Computed values

Within HSE06, chromium at an interstitial site in Ge4SSe3 (P-1) (alloy with an ordered atomic arrangement) (remark: a lower state may be missing; less sure for a partly filled d or f shell; a less sure level; this method missed its lab check) is found to have an ε(+1/0) − Ev of 0.97 eV and an Ec − ε(+1/0) of 0.50 eV.

Within r²SCAN+rVV10//rev-vdW-DF2, COH(a) → OH(a) + C(a), NiSi2(111), Si termination (remark: not checked against measurements) is found to have a surface reaction energy ΔE, each adsorbate in its own cell of -0.81 eV.

Within PBEsol, Be2CaGe2 (P4/nmm) (r2SCAN lattice parameters and atomic positions) is found to have a ρ₀λ product along a (constant mean free path approximation) of 14.7 ×10⁻¹⁶ Ω m², a ρλ along the c axis at constant λ of 113 ×10⁻¹⁶ Ω m² and a product of bulk resistivity and electron mean free path ρ0λ (constant λ, conductivity averaged over directions) of 20.7 ×10⁻¹⁶ Ω m².

the attack of two HF molecules in water that cleaves the Si–O bond of Si(OH)F2-OSiH3 (a molecular model of SiO2) (3 additional explicit water molecules, 1 M preassociated etchant, associative pathway) was studied in ωB97M-V/C-PCM//B3LYP-D4 (remark: this method missed its lab check; in ωB97M-V/SMD it lies below a neighboring minimum, so is no barrier from that side), where its free energy of the third transition state (4 hydrogen transfers) relative to the isolated reactants at 25 °C equals 35.7 kJ/mol and its Gibbs energy of the hydrogen-transfer transition state TS5 referenced to infinitely separated reactants at 25 °C equals 8.6 kJ/mol.

the appearance of H⁺ from gaseous MoH6 under electron impact (co-products: MoH5 + 2 e⁻) was studied in PBE0-D3(BJ)//ωB97X-D3(BJ) (remark: not checked against measurements), where its Eth (thermochemical, 0 K) equals 16.12 eV.

the reactant complex for gas-phase abstraction from RhCl(PF3)2 by SiCl3 to give Rh(PF3)2 and SiCl4 (doublet state) was studied in r²SCAN-D4//ωB97X-D3(BJ) (remark: not checked against measurements), where its 298 K enthalpy referenced to the isolated reactants equals -186.1 kJ/mol.

a free-standing (001) slab of polar orthorhombic (Pca21) ZrO2 with 6 cation layers (polar c axis, bare surfaces, positive and negative faces defined by the polarization before relaxation) was studied in one-shot HSE06 on r²SCAN+rVV10 orbitals and geometries (remark: not checked against measurements; the film left that phase as it relaxed, and what it became depends on the search), where its slab energy in excess of the bulk crystal divided by the total area of both surfaces equals 1.455 J/m2 and its ΔE_tot w.r.t. the bulk P21/c phase equals 466.4 meV per cation.

Ge3Lu5 (P63/mcm) (r2SCAN lattice parameters and atomic positions) was studied in PBEsol + Boltzmann transport with a constant mean free path (remark: the same calculation in r2SCAN missed its lab check), where its apparent Hall density at T = 295 K based on the magnitude of the average RH equals 0.498 ×10²² cm⁻³ and its Hall mobility at 295 K normalized to a 1 nm mean free path equals 3.42 cm²/Vs.

Within HSE06, a gallium vacancy paired with a magnesium atom occupying a gallium lattice site in hexagonal gallium(III) nitride (charge -1, spin 3/2, about C1 symmetry, nucleus: Ga with 4 N at 1.89 to 1.97 Å, 1.89 Å from the atom with the most spin) is found to have a ⁶⁹Ga quadrupole coupling constant of 14.5 MHz, an EFG asymmetry parameter η of 0.82, a N↑ − N↓ in the atom's Voronoi cell of -0.004 electrons, a l = 0 projected spin population in the atom's PAW sphere of -0.006 electrons, a p-orbital spin population in the atom's PAW sphere of -0.011 electrons and an atomic d spin population ρd (PAW sphere) of 0.010 electrons.

An N atom (bonded to 2 H and 2 C) of intact adsorbed HNMe2 on TiN(111), with a full layer of O in the places of the next N, and H on one O in three (coverage 1.08 per nm²) was studied in r²SCAN ΔSCF on r²SCAN+rVV10 geometries (remark: its lab check passed, but had no case like this; an idealized termination; at best metastable, as a reacted form is lower), where its initial-state component of the N 1s binding energy shift with respect to the substrate line equals 2.08 eV.

An In atom (bonded to 5 O; 3.65 Å from the defect) at an O vacancy (charge 0; the missing O was bonded to 1 In, 1 Ga and 2 Zn; nearest metals Ga at 1.7 Å, In at 1.8 Å, Zn at 1.9 Å, Zn at 2.8 Å and Zn at 2.9 Å) in amorphous In-Ga-Zn oxide (In:Ga:Zn = 5:1:6) was studied in LAK on r²SCAN geometries (remark: such values missed their lab check, which had only other elements; a learned potential made the glass), where its QCC C_Q for In-115 equals 217 MHz.

Within unimolecular rate theory on r²SCAN-D4//PBE0-D3(BJ), gaseous MoO3 (10 Pa in a N2 background of 100 Pa) (remark: the same calculation in ωB97M-V missed its lab check on main-group rates) is found to have a lg(k_upper / s⁻¹) at 100 °C, one-step unimolecular decomposition, sum over channels of -68.6, a lg(k_upper / s⁻¹) at 200 °C, one-step unimolecular decomposition, sum over channels of -51.3, a lg(k_upper / s⁻¹) at 300 °C, one-step unimolecular decomposition, sum over channels of -40.1 and a lg(k_upper / s⁻¹) at 400 °C, one-step unimolecular decomposition, sum over channels of -32.3.

Within HISS, an O vacancy near the interface of amorphous Al2O3 on amorphous SiO2 (4.7 Å into the amorphous SiO2 from interface 1, at a site bonded to 2 Si) (remark: one site in one model; a metastable level in HSE06; a lower state of another sort isn't counted; the same calculation in HSE06 missed its lab check) is found to have an ε(+2/+1) − E_VBM, a-Al2O3 of 4.27 eV and an ε(+1/0) − E_VBM, a-Al2O3 of 1.38 eV.

Within HSE06 on r²SCAN geometries, an In atom (bonded to 5 O at 2.10 to 2.14 Å) in InGaZnO4 (amorphous, low density, 5.24 g/cm³) (non-defective cell, melt-quench realization 7) (remark: such values missed their lab check, which had only other elements; a learned potential made the glass) is found to have a QCC C_Q for In-115 of 190 MHz.

A Zn atom (bonded to 4 O; to 5 O without the defect; 2.49 Å from the defect) at an O vacancy holding one H (charge +1; as H on metal; the missing O was bonded to 3 In and 1 Zn; nearest metals In at 2.0 Å, Zn at 2.5 Å, In at 2.6 Å, In at 2.8 Å and In at 3.0 Å) in amorphous In-Zn oxide (In:Zn = 5:1) was studied in LAK on r²SCAN geometries (remark: such values missed their lab check; a learned potential made the glass), where its electric quadrupole interaction constant C_Q(⁶⁷Zn) equals 36.9 MHz.

Within r2SCAN, wurtzite Al0.67Sc0.33N with La on 8.33% of the cation sites ((0001) film at +2% biaxial strain, one quasi-random Al28Sc16La4N48 cell, uniform polarization reversal through the layered hexagonal structure) (remark: not checked against measurements) is found to have a ΔEsw (switching barrier) of 201.3 meV per formula unit, an end-point energy difference of the switching path (final minus initial) at fixed dopant arrangement of 10.2 meV per formula unit and a ferroelectric polarization Ps along c, half of the total reversal 2P_s of 92.6 μC/cm².